DFT results

| Crystal | Symmetry | Functional | Shear modulus μ [GPa] | Elastic modulus [GPa] |
|---|---|---|---|---|
| GeSi7O16 | P3121 | r²SCAN | 41 | 92 |
| Au8In2Al | Immm | r²SCAN | 17 | 47 |
| Ba2O(SO4) | C2/m | r²SCAN | 14 | 37 |
| Cd2Ru2O7 | Fd-3m | r²SCAN | 90 | 231 |
| Sr8CaCu7F32 | Immm | r2SCAN+U | 26 | 69 |
| NaAsF6 | Fm-3m | r2SCAN+rVV10 | 11 | 30 |
| NbNi2Ir | Cmcm | r²SCAN | 105 | 278 |
| YCrB4 | Pbam | r2SCAN+rVV10 | 215 | 478 |
| Ni9O10 | P-1 | r2SCAN+U | 98 | 250 |
| Ti2TaTl | Cmcm | r²SCAN | 54 | 143 |
| Mn3Zn11 | Immm | r²SCAN | 52 | 131 |
| TiNbC2 | R-3m | r²SCAN | 210 | 507 |